Relaxed structures from a DFT study of Ni(CH3N(CH3)CH2CHN(CH3)CH3)Cl2 adsorbed on Al-terminated NiAl(100)

They can include metastable forms and reference structures, such as a clean host or a free molecule. Learned potentials proposed many of the starting structures, and made any amorphous part.

A slab (Al72C6Cl2H15N2Ni55), relaxed in rev-vdW-DF2 with the first 72 atoms held:
152
Lattice="12.2214 0 0 0 12.2214 0 0 0 27.5" pbc="T T F"
Al 2.037 0 6
Al 6.111 0 6
Al 10.184 0 6
Al 0 2.037 6
Al 4.074 2.037 6
Al 8.148 2.037 6
Al 2.037 4.074 6
Al 6.111 4.074 6
Al 10.184 4.074 6
Al 0 6.111 6
Al 4.074 6.111 6
Al 8.148 6.111 6
Al 2.037 8.148 6
Al 6.111 8.148 6
Al 10.184 8.148 6
Al 0 10.184 6
Al 4.074 10.184 6
Al 8.148 10.184 6
Ni 0 0 7.44
Ni 4.074 0 7.44
Ni 8.148 0 7.44
Ni 2.037 2.037 7.44
Ni 6.111 2.037 7.44
Ni 10.184 2.037 7.44
Ni 0 4.074 7.44
Ni 4.074 4.074 7.44
Ni 8.148 4.074 7.44
Ni 2.037 6.111 7.44
Ni 6.111 6.111 7.44
Ni 10.184 6.111 7.44
Ni 0 8.148 7.44
Ni 4.074 8.148 7.44
Ni 8.148 8.148 7.44
Ni 2.037 10.184 7.44
Ni 6.111 10.184 7.44
Ni 10.184 10.184 7.44
Al 2.037 0 8.881
Al 6.111 0 8.881
Al 10.184 0 8.881
Al 0 2.037 8.881
Al 4.074 2.037 8.881
Al 8.148 2.037 8.881
Al 2.037 4.074 8.881
Al 6.111 4.074 8.881
Al 10.184 4.074 8.881
Al 0 6.111 8.881
Al 4.074 6.111 8.881
Al 8.148 6.111 8.881
Al 2.037 8.148 8.881
Al 6.111 8.148 8.881
Al 10.184 8.148 8.881
Al 0 10.184 8.881
Al 4.074 10.184 8.881
Al 8.148 10.184 8.881
Ni 0 0 10.321
Ni 4.074 0 10.321
Ni 8.148 0 10.321
Ni 2.037 2.037 10.321
Ni 6.111 2.037 10.321
Ni 10.184 2.037 10.321
Ni 0 4.074 10.321
Ni 4.074 4.074 10.321
Ni 8.148 4.074 10.321
Ni 2.037 6.111 10.321
Ni 6.111 6.111 10.321
Ni 10.184 6.111 10.321
Ni 0 8.148 10.321
Ni 4.074 8.148 10.321
Ni 8.148 8.148 10.321
Ni 2.037 10.184 10.321
Ni 6.111 10.184 10.321
Ni 10.184 10.184 10.321
Al 0.002 10.207 11.738
Al 10.181 12.212 11.744
Al 2.034 0.023 11.764
Al 0.019 2.048 11.769
Al 4.075 2.04 11.78
Al 8.134 2.038 11.759
Al 2.034 4.076 11.779
Al 6.099 4.082 11.807
Al 10.195 4.079 11.753
Al 0.006 6.119 11.761
Al 4.081 6.11 11.825
Al 8.114 6.117 11.79
Al 2.066 8.131 11.786
Al 6.101 8.13 11.807
Al 10.171 8.152 11.768
Al 4.086 10.149 11.775
Al 8.143 10.177 11.778
Al 6.118 12.209 11.781
Ni 10.187 2.001 13.117
Ni 8.175 0.016 13.249
Ni 12.211 0.005 13.219
Ni 8.177 4.078 13.237
Ni 10.121 6.093 13.24
Ni 0.019 8.232 13.165
Ni 2.022 10.208 13.177
Ni 10.223 10.229 13.215
Ni 4.059 12.193 13.175
Ni 6.154 2.027 13.286
Ni 2.013 2.061 13.327
Ni 0.017 4.083 13.281
Ni 4.024 4.074 13.262
Ni 2.073 6.083 13.33
Ni 8.14 8.143 13.313
Ni 6.118 10.128 13.303
Ni 6.062 6.122 13.396
Ni 4.086 8.082 13.388
Al 12.168 6.201 14.493
Al 10.199 0.029 14.643
Al 4.1 1.991 14.58
Al 8.21 2.047 14.629
Al 12.148 2.008 14.619
Al 10.204 4.005 14.577
Al 6.142 4.057 14.643
Al 2.013 8.185 14.626
Al 10.217 8.191 14.575
Al 0.022 10.209 14.636
Al 4.027 10.204 14.589
Al 8.204 10.206 14.594
Al 2.04 12.216 14.621
Al 6.099 12.185 14.614
Al 1.967 4.067 14.703
Al 8.192 6.091 14.689
Al 6.122 8.149 14.723
Al 4.028 6.01 14.919
Ni 6.218 5.993 16.106
H 4.123 4.055 16.445
C 3.528 4.95 16.693
N 2.127 4.383 16.753
Cl 8.7 5.844 16.904
H 1.301 6.333 16.877
Cl 6.129 8.362 16.951
H 2.743 2.383 17.137
H 0.145 4.995 17.221
H 5.515 3.234 17.44
C 1.179 5.35 17.355
H 1.027 2.724 17.49
C 2.049 3.128 17.551
N 5.554 5.298 18.024
C 4.077 5.475 18.014
H 3.879 6.551 18.142
H 7.02 3.793 18.198
C 5.926 3.877 18.228
H 1.379 5.455 18.434
H 2.298 3.323 18.607
H 3.656 4.952 18.901
H 5.816 7.095 19.123
H 5.557 3.522 19.21
C 6.109 6.043 19.178
H 7.203 5.976 19.162
H 5.729 5.606 20.12

A slab (Al72C6Cl2H15N2Ni55), relaxed in rev-vdW-DF2 with the first 72 atoms held:
152
Lattice="12.2214 0 0 0 12.2214 0 0 0 27.5" pbc="T T F"
Al 2.037 0 6
Al 6.111 0 6
Al 10.184 0 6
Al 0 2.037 6
Al 4.074 2.037 6
Al 8.148 2.037 6
Al 2.037 4.074 6
Al 6.111 4.074 6
Al 10.184 4.074 6
Al 0 6.111 6
Al 4.074 6.111 6
Al 8.148 6.111 6
Al 2.037 8.148 6
Al 6.111 8.148 6
Al 10.184 8.148 6
Al 0 10.184 6
Al 4.074 10.184 6
Al 8.148 10.184 6
Ni 0 0 7.44
Ni 4.074 0 7.44
Ni 8.148 0 7.44
Ni 2.037 2.037 7.44
Ni 6.111 2.037 7.44
Ni 10.184 2.037 7.44
Ni 0 4.074 7.44
Ni 4.074 4.074 7.44
Ni 8.148 4.074 7.44
Ni 2.037 6.111 7.44
Ni 6.111 6.111 7.44
Ni 10.184 6.111 7.44
Ni 0 8.148 7.44
Ni 4.074 8.148 7.44
Ni 8.148 8.148 7.44
Ni 2.037 10.184 7.44
Ni 6.111 10.184 7.44
Ni 10.184 10.184 7.44
Al 2.037 0 8.881
Al 6.111 0 8.881
Al 10.184 0 8.881
Al 0 2.037 8.881
Al 4.074 2.037 8.881
Al 8.148 2.037 8.881
Al 2.037 4.074 8.881
Al 6.111 4.074 8.881
Al 10.184 4.074 8.881
Al 0 6.111 8.881
Al 4.074 6.111 8.881
Al 8.148 6.111 8.881
Al 2.037 8.148 8.881
Al 6.111 8.148 8.881
Al 10.184 8.148 8.881
Al 0 10.184 8.881
Al 4.074 10.184 8.881
Al 8.148 10.184 8.881
Ni 0 0 10.321
Ni 4.074 0 10.321
Ni 8.148 0 10.321
Ni 2.037 2.037 10.321
Ni 6.111 2.037 10.321
Ni 10.184 2.037 10.321
Ni 0 4.074 10.321
Ni 4.074 4.074 10.321
Ni 8.148 4.074 10.321
Ni 2.037 6.111 10.321
Ni 6.111 6.111 10.321
Ni 10.184 6.111 10.321
Ni 0 8.148 10.321
Ni 4.074 8.148 10.321
Ni 8.148 8.148 10.321
Ni 2.037 10.184 10.321
Ni 6.111 10.184 10.321
Ni 10.184 10.184 10.321
Al 6.085 8.171 11.732
Al 6.13 0.022 11.812
Al 10.182 0.006 11.772
Al 0.014 2.04 11.775
Al 4.126 2.023 11.785
Al 8.14 2.029 11.797
Al 2.027 4.078 11.793
Al 6.112 4.063 11.767
Al 10.169 4.076 11.754
Al 0.006 6.134 11.782
Al 4.023 6.105 11.779
Al 8.15 6.108 11.754
Al 2.011 8.125 11.814
Al 10.195 8.141 11.769
Al 0.004 10.14 11.771
Al 4.073 10.19 11.781
Al 8.14 10.23 11.76
Al 2.073 12.195 11.756
Ni 6.078 6.177 13.132
Ni 8.102 8.187 13.131
Ni 2.131 1.958 13.187
Ni 4.054 4.05 13.227
Ni 12.177 4.131 13.196
Ni 4.058 8.129 13.224
Ni 6.125 10.185 13.204
Ni 10.148 10.18 13.172
Ni 0.071 12.174 13.167
Ni 4.103 0.004 13.338
Ni 10.182 2.036 13.255
Ni 8.146 4.064 13.261
Ni 10.184 6.127 13.267
Ni 2.04 10.175 13.276
Ni 8.189 0.059 13.385
Ni 6.177 2.039 13.417
Ni 1.944 6.101 13.449
Ni 12.192 8.066 13.39
Al 6.092 4.19 14.535
Al 8.1 6.171 14.548
Al 0.044 2.024 14.554
Al 1.984 3.994 14.607
Al 10.188 4.077 14.553
Al 4.08 6.091 14.622
Al 6.108 8.151 14.605
Al 10.07 8.18 14.597
Al 4.114 10.15 14.623
Al 8.151 10.174 14.636
Al 12.164 10.166 14.581
Al 10.297 12.202 14.589
Al 4.129 2.067 14.704
Al 2.054 8.182 14.685
Al 2.029 12.162 14.661
Al 6.138 12.168 14.672
Al 8.23 2.121 14.783
Al 12.1 6.045 14.791
Ni 1.984 2.029 15.93
C 10.129 3.712 16.533
N 8.887 2.846 16.808
H 10.98 3.05 16.764
H 7.54 4.493 16.894
Cl 1.679 12.143 16.939
Cl 4.05 2.377 16.998
N 11.61 5.706 17.007
H 9.503 5.728 17.078
H 10.032 1.103 17.21
H 0.618 3.962 17.18
H 10.729 7.63 17.237
C 10.301 5.008 17.332
H 6.901 2.954 17.535
C 7.794 3.594 17.474
H 1.45 5.509 17.461
H 0.279 7.578 17.469
C 0.512 4.96 17.632
C 9.241 1.702 17.686
C 11.559 7.042 17.658
H 8.354 1.067 17.833
H 10.294 4.875 18.435
H 8.089 3.894 18.494
H 9.601 2.063 18.665
H 0.341 4.86 18.719
H 11.413 6.929 18.747

A slab (Al72C6Cl2H15N2Ni55), relaxed in rev-vdW-DF2 with the first 72 atoms held:
152
Lattice="12.2214 0 0 0 12.2214 0 0 0 27.5" pbc="T T F"
Al 2.037 0 6
Al 6.111 0 6
Al 10.184 0 6
Al 0 2.037 6
Al 4.074 2.037 6
Al 8.148 2.037 6
Al 2.037 4.074 6
Al 6.111 4.074 6
Al 10.184 4.074 6
Al 0 6.111 6
Al 4.074 6.111 6
Al 8.148 6.111 6
Al 2.037 8.148 6
Al 6.111 8.148 6
Al 10.184 8.148 6
Al 0 10.184 6
Al 4.074 10.184 6
Al 8.148 10.184 6
Ni 0 0 7.44
Ni 4.074 0 7.44
Ni 8.148 0 7.44
Ni 2.037 2.037 7.44
Ni 6.111 2.037 7.44
Ni 10.184 2.037 7.44
Ni 0 4.074 7.44
Ni 4.074 4.074 7.44
Ni 8.148 4.074 7.44
Ni 2.037 6.111 7.44
Ni 6.111 6.111 7.44
Ni 10.184 6.111 7.44
Ni 0 8.148 7.44
Ni 4.074 8.148 7.44
Ni 8.148 8.148 7.44
Ni 2.037 10.184 7.44
Ni 6.111 10.184 7.44
Ni 10.184 10.184 7.44
Al 2.037 0 8.881
Al 6.111 0 8.881
Al 10.184 0 8.881
Al 0 2.037 8.881
Al 4.074 2.037 8.881
Al 8.148 2.037 8.881
Al 2.037 4.074 8.881
Al 6.111 4.074 8.881
Al 10.184 4.074 8.881
Al 0 6.111 8.881
Al 4.074 6.111 8.881
Al 8.148 6.111 8.881
Al 2.037 8.148 8.881
Al 6.111 8.148 8.881
Al 10.184 8.148 8.881
Al 0 10.184 8.881
Al 4.074 10.184 8.881
Al 8.148 10.184 8.881
Ni 0 0 10.321
Ni 4.074 0 10.321
Ni 8.148 0 10.321
Ni 2.037 2.037 10.321
Ni 6.111 2.037 10.321
Ni 10.184 2.037 10.321
Ni 0 4.074 10.321
Ni 4.074 4.074 10.321
Ni 8.148 4.074 10.321
Ni 2.037 6.111 10.321
Ni 6.111 6.111 10.321
Ni 10.184 6.111 10.321
Ni 0 8.148 10.321
Ni 4.074 8.148 10.321
Ni 8.148 8.148 10.321
Ni 2.037 10.184 10.321
Ni 6.111 10.184 10.321
Ni 10.184 10.184 10.321
Al 6.12 0.003 11.739
Al 8.123 10.184 11.739
Al 10.176 0.014 11.763
Al 8.156 2.045 11.778
Al 4.07 2.056 11.759
Al 12.216 2.071 11.789
Al 2.03 4.089 11.81
Al 6.125 4.07 11.783
Al 10.201 4.087 11.809
Al 0.009 6.1 11.831
Al 4.069 6.111 11.789
Al 8.187 6.098 11.777
Al 2.034 8.142 11.785
Al 10.203 8.115 11.789
Al 6.085 8.15 11.765
Al 4.062 10.166 11.765
Al 12.213 10.172 11.753
Al 2.03 12.21 11.753
Ni 4.111 0.002 13.102
Ni 0.009 0.059 13.23
Ni 2.031 2.004 13.245
Ni 6.098 2.009 13.237
Ni 6.147 6.128 13.182
Ni 8.117 8.167 13.173
Ni 6.101 10.196 13.222
Ni 10.091 10.169 13.168
Ni 8.092 12.188 13.217
Ni 10.186 2.047 13.307
Ni 4.093 4.038 13.289
Ni 8.209 4.073 13.317
Ni 2.041 6.162 13.316
Ni 0.028 8.091 13.348
Ni 4.053 8.184 13.322
Ni 2.026 10.152 13.279
Ni 12.202 4.114 13.395
Ni 10.271 6.093 13.399
Al 12.129 10.23 14.46
Al 4.071 1.972 14.625
Al 8.125 1.986 14.597
Al 2.064 4.048 14.621
Al 6.147 4.082 14.618
Al 4.13 6.099 14.592
Al 8.144 6.164 14.589
Al 6.114 8.148 14.628
Al 10.143 8.169 14.62
Al 8.118 10.165 14.64
Al 4.098 10.268 14.613
Al 2.109 12.195 14.568
Al 6.074 12.213 14.646
Al 10.133 12.194 14.56
Al 0.015 1.98 14.689
Al 10.188 4.059 14.74
Al 2.045 8.201 14.718
Al 0.141 6.16 14.966
Ni 0.169 3.971 16.064
N 1.658 8.164 16.758
H 12.006 9.173 16.792
Cl 0.006 1.373 16.888
H 2.684 5.599 16.912
C 0.9 6.819 16.884
Cl 10.045 4.112 16.975
H 1.221 10.226 17.077
H 3.665 7.547 17.224
C 0.774 9.239 17.271
H 3.348 9.29 17.311
H 2.946 3.419 17.352
H 0.039 7.019 17.544
C 2.927 8.297 17.535
C 1.806 5.796 17.558
N 1.163 4.487 17.805
C 2.235 3.53 18.182
H 1.793 2.552 18.397
H 0.634 9.11 18.36
H 2.198 6.157 18.532
H 2.739 8.227 18.618
H 11.683 5.331 18.77
C 0.243 4.589 18.963
H 11.985 3.617 19.127
H 2.773 3.902 19.075
H 0.814 4.878 19.865

A slab (Al72C6Cl2H15N2Ni55), relaxed in rev-vdW-DF2 with the first 72 atoms held:
152
Lattice="12.2214 0 0 0 12.2214 0 0 0 27.5" pbc="T T F"
Al 2.037 0 6
Al 6.111 0 6
Al 10.184 0 6
Al 0 2.037 6
Al 4.074 2.037 6
Al 8.148 2.037 6
Al 2.037 4.074 6
Al 6.111 4.074 6
Al 10.184 4.074 6
Al 0 6.111 6
Al 4.074 6.111 6
Al 8.148 6.111 6
Al 2.037 8.148 6
Al 6.111 8.148 6
Al 10.184 8.148 6
Al 0 10.184 6
Al 4.074 10.184 6
Al 8.148 10.184 6
Ni 0 0 7.44
Ni 4.074 0 7.44
Ni 8.148 0 7.44
Ni 2.037 2.037 7.44
Ni 6.111 2.037 7.44
Ni 10.184 2.037 7.44
Ni 0 4.074 7.44
Ni 4.074 4.074 7.44
Ni 8.148 4.074 7.44
Ni 2.037 6.111 7.44
Ni 6.111 6.111 7.44
Ni 10.184 6.111 7.44
Ni 0 8.148 7.44
Ni 4.074 8.148 7.44
Ni 8.148 8.148 7.44
Ni 2.037 10.184 7.44
Ni 6.111 10.184 7.44
Ni 10.184 10.184 7.44
Al 2.037 0 8.881
Al 6.111 0 8.881
Al 10.184 0 8.881
Al 0 2.037 8.881
Al 4.074 2.037 8.881
Al 8.148 2.037 8.881
Al 2.037 4.074 8.881
Al 6.111 4.074 8.881
Al 10.184 4.074 8.881
Al 0 6.111 8.881
Al 4.074 6.111 8.881
Al 8.148 6.111 8.881
Al 2.037 8.148 8.881
Al 6.111 8.148 8.881
Al 10.184 8.148 8.881
Al 0 10.184 8.881
Al 4.074 10.184 8.881
Al 8.148 10.184 8.881
Ni 0 0 10.321
Ni 4.074 0 10.321
Ni 8.148 0 10.321
Ni 2.037 2.037 10.321
Ni 6.111 2.037 10.321
Ni 10.184 2.037 10.321
Ni 0 4.074 10.321
Ni 4.074 4.074 10.321
Ni 8.148 4.074 10.321
Ni 2.037 6.111 10.321
Ni 6.111 6.111 10.321
Ni 10.184 6.111 10.321
Ni 0 8.148 10.321
Ni 4.074 8.148 10.321
Ni 8.148 8.148 10.321
Ni 2.037 10.184 10.321
Ni 6.111 10.184 10.321
Ni 10.184 10.184 10.321
Al 4.08 10.216 11.731
Al 6.117 12.216 11.741
Al 2.04 0.026 11.763
Al 8.156 2.039 11.757
Al 12.219 2.036 11.779
Al 4.054 2.057 11.774
Al 2.034 4.075 11.784
Al 6.094 4.081 11.755
Al 10.196 4.079 11.807
Al 4.06 6.118 11.77
Al 8.17 6.118 11.79
Al 12.207 6.102 11.827
Al 2.006 8.129 11.784
Al 10.198 8.13 11.812
Al 6.133 8.152 11.763
Al 12.214 10.141 11.78
Al 8.162 10.177 11.778
Al 10.183 12.204 11.783
Ni 6.105 2.001 13.126
Ni 4.076 8.245 13.129
Ni 4.092 0.017 13.206
Ni 8.122 0.017 13.241
Ni 8.116 4.077 13.233
Ni 6.143 6.098 13.245
Ni 2.073 10.216 13.171
Ni 6.092 10.234 13.211
Ni 0.022 12.168 13.194
Ni 10.131 2.02 13.27
Ni 2.058 2.058 13.321
Ni 0.049 4.063 13.309
Ni 4.037 4.101 13.302
Ni 1.975 6.077 13.327
Ni 8.159 8.151 13.315
Ni 10.194 10.124 13.317
Ni 10.201 6.122 13.38
Ni 12.218 8.046 13.413
Al 4.095 6.229 14.522
Al 6.099 0.032 14.642
Al 4.134 2.013 14.632
Al 8.088 2.045 14.629
Al 12.185 1.975 14.552
Al 6.084 4.009 14.565
Al 10.16 4.046 14.637
Al 2.094 8.188 14.603
Al 6.077 8.195 14.575
Al 0.07 10.171 14.595
Al 4.072 10.216 14.625
Al 8.104 10.211 14.596
Al 2.054 12.216 14.622
Al 10.194 12.185 14.619
Al 2.078 4.065 14.719
Al 8.086 6.092 14.675
Al 10.176 8.14 14.739
Al 12.218 5.967 14.926
Ni 10.061 5.965 16.086
N 1.924 4.388 16.761
C 0.895 5.543 16.796
H 1.549 6.43 16.837
Cl 7.592 5.769 16.883
H 0.614 2.715 16.953
H 3.556 5.741 17.01
Cl 10.12 8.336 16.975
H 11.037 3.28 17.133
H 2.32 2.395 17.311
C 1.51 3.13 17.429
H 3.938 4.028 17.361
C 3.171 4.811 17.457
N 10.794 5.24 17.926
H 9.509 3.576 17.98
C 10.588 3.779 17.999
C 0.015 5.647 18.036
H 12.193 6.719 18.28
H 1.321 3.29 18.502
H 2.957 4.996 18.524
H 11.019 3.362 18.931
H 0.446 5.143 18.927
H 9.043 5.537 19.078
C 10.103 5.809 19.112
H 10.191 6.899 19.112
H 10.554 5.403 20.037

A slab (Al72C6Cl2H15N2Ni55), relaxed in rev-vdW-DF2 with the first 72 atoms held:
152
Lattice="12.2214 0 0 0 12.2214 0 0 0 27.5" pbc="T T F"
Al 2.037 0 6
Al 6.111 0 6
Al 10.184 0 6
Al 0 2.037 6
Al 4.074 2.037 6
Al 8.148 2.037 6
Al 2.037 4.074 6
Al 6.111 4.074 6
Al 10.184 4.074 6
Al 0 6.111 6
Al 4.074 6.111 6
Al 8.148 6.111 6
Al 2.037 8.148 6
Al 6.111 8.148 6
Al 10.184 8.148 6
Al 0 10.184 6
Al 4.074 10.184 6
Al 8.148 10.184 6
Ni 0 0 7.44
Ni 4.074 0 7.44
Ni 8.148 0 7.44
Ni 2.037 2.037 7.44
Ni 6.111 2.037 7.44
Ni 10.184 2.037 7.44
Ni 0 4.074 7.44
Ni 4.074 4.074 7.44
Ni 8.148 4.074 7.44
Ni 2.037 6.111 7.44
Ni 6.111 6.111 7.44
Ni 10.184 6.111 7.44
Ni 0 8.148 7.44
Ni 4.074 8.148 7.44
Ni 8.148 8.148 7.44
Ni 2.037 10.184 7.44
Ni 6.111 10.184 7.44
Ni 10.184 10.184 7.44
Al 2.037 0 8.881
Al 6.111 0 8.881
Al 10.184 0 8.881
Al 0 2.037 8.881
Al 4.074 2.037 8.881
Al 8.148 2.037 8.881
Al 2.037 4.074 8.881
Al 6.111 4.074 8.881
Al 10.184 4.074 8.881
Al 0 6.111 8.881
Al 4.074 6.111 8.881
Al 8.148 6.111 8.881
Al 2.037 8.148 8.881
Al 6.111 8.148 8.881
Al 10.184 8.148 8.881
Al 0 10.184 8.881
Al 4.074 10.184 8.881
Al 8.148 10.184 8.881
Ni 0 0 10.321
Ni 4.074 0 10.321
Ni 8.148 0 10.321
Ni 2.037 2.037 10.321
Ni 6.111 2.037 10.321
Ni 10.184 2.037 10.321
Ni 0 4.074 10.321
Ni 4.074 4.074 10.321
Ni 8.148 4.074 10.321
Ni 2.037 6.111 10.321
Ni 6.111 6.111 10.321
Ni 10.184 6.111 10.321
Ni 0 8.148 10.321
Ni 4.074 8.148 10.321
Ni 8.148 8.148 10.321
Ni 2.037 10.184 10.321
Ni 6.111 10.184 10.321
Ni 10.184 10.184 10.321
Al 2.053 4.078 11.745
Al 0.016 6.139 11.734
Al 2.046 8.14 11.748
Al 2.023 0.009 11.773
Al 6.115 0.005 11.802
Al 10.166 -0.001 11.793
Al 4.095 2.029 11.789
Al 8.133 2.025 11.828
Al 12.211 2.036 11.773
Al 6.128 4.057 11.813
Al 10.169 4.057 11.768
Al 4.094 6.106 11.777
Al 8.143 6.072 11.773
Al 6.108 8.143 11.785
Al 10.192 8.178 11.762
Al 4.071 10.184 11.759
Al 8.142 10.192 11.78
Al 12.19 10.202 11.773
Ni 0.017 4.161 13.128
Ni 2.001 10.152 13.122
Ni 4.059 4.066 13.229
Ni 10.231 6.142 13.157
Ni 2.04 6.152 13.228
Ni 8.181 8.088 13.174
Ni 0.015 8.153 13.214
Ni 4.063 -0.001 13.305
Ni 12.165 0.016 13.302
Ni 2.074 2.045 13.256
Ni 10.132 2.008 13.31
Ni 8.181 4.008 13.345
Ni 6.135 6.099 13.318
Ni 4.06 8.117 13.262
Ni 6.037 10.216 13.271
Ni 10.189 10.208 13.338
Ni 8.159 0.003 13.368
Ni 6.122 1.997 13.38
Al 0.021 2.137 14.534
Al 8.105 10.103 14.535
Al 2.01 4.122 14.559
Al 10.265 4.123 14.578
Al 0.004 6.135 14.626
Al 4.066 6.084 14.633
Al 8.226 6.104 14.607
Al 10.198 8.132 14.63
Al 2.022 8.17 14.641
Al 6.133 8.16 14.617
Al 0.044 10.161 14.64
Al 3.973 10.159 14.581
Al 1.997 12.171 14.585
Al 10.195 0.013 14.731
Al 4.019 2.058 14.683
Al 6.106 4.074 14.66
Al 6.092 12.189 14.708
Al 8.157 1.994 14.906
Ni 6.027 2.186 16.08
N 9.969 0.388 16.767
C 9.073 1.638 16.78
H 9.8 2.468 16.822
Cl 3.637 2.434 16.903
Cl 5.765 11.928 16.929
H 8.27 4.216 17.045
H 8.335 11.252 17.002
H 11.765 1.497 17.064
H 9.973 10.536 17.175
C 9.347 11.413 17.398
H 11.886 11.978 17.447
C 11.236 0.642 17.509
H 6.744 4.767 17.778
N 7.049 2.675 17.863
C 7.575 4.057 17.88
C 8.176 1.709 18.015
H 7.705 0.74 18.207
H 9.284 11.534 18.491
H 11.013 0.867 18.565
H 8.107 4.254 18.832
H 8.737 1.996 18.932
H 5.715 1.518 19.037
C 6.153 2.522 19.034
H 5.345 3.26 18.967
H 6.719 2.686 19.97
